{"compound": "CaIrGa2Al2", "space_group": "Pmma", "method": "r2SCAN meta-GGA", "Ga NQCC (absolute value) [MHz]": 18.0, "highest zero-field quadrupole resonance frequency of the Ga nuclei [MHz]": 9.39}
{"compound": "Ni2PtAl", "space_group": "P4/mmm", "method": "r2SCAN meta-GGA", "N(E_F) [per eV per atom]": 0.45}
{"compound": "Y2InBi", "space_group": "Cmcm", "method": "r²SCAN+rVV10", "6s orbital population per Bi atom (occupied states)": 1.6, "occupied Bi 6s band center relative to the Fermi level [eV]": -10.95, "6p orbital population per Bi atom (occupied states)": 3.9, "occupied Bi 6p band center relative to the Fermi level [eV]": -2.41}
{"compound": "YCo2GeP", "space_group": "I4mm", "method": "r2SCAN meta-GGA", "ε_1 at 633 nm": 3.5, "Im(ε) at 633 nm": 12}
{"compound": "Cs2CoI5", "space_group": "I4mm", "method": "HSE06 hybrid DFT", "calculated bandgap energy [eV]": 0.40}
{"compound": "Cu2CdGeTe2S2", "space_group": "Fmm2", "method": "r²SCAN + SOC", "spin splitting of the valence band [meV]": 47, "valence-band spin-splitting strength α_v [eV Å]": 1.4, "conduction-band spin splitting Δ_c [meV]": 42, "spin-splitting coefficient α for conduction electrons [eV Å]": 1.4}
{"compound": "C17H14ClN3O4S", "space_group": "P-1", "method": "r²SCAN+rVV10", "average partial charge on carbon by Bader partitioning [e]": 0.24, "average partial charge on hydrogen by Bader partitioning [e]": 0.10, "average partial charge on oxygen by Bader partitioning [e]": -0.85, "average partial charge on nitrogen by Bader partitioning [e]": -0.75, "average partial charge on sulfur by Bader partitioning [e]": 0.37, "average partial charge on chlorine by Bader partitioning [e]": -0.25}
{"compound": "Sr2Ir3ZnSi4", "space_group": "P-4m2", "method": "r2SCAN meta-GGA", "Fermi-level DOS including spin-orbit effects [per eV per atom]": 0.53}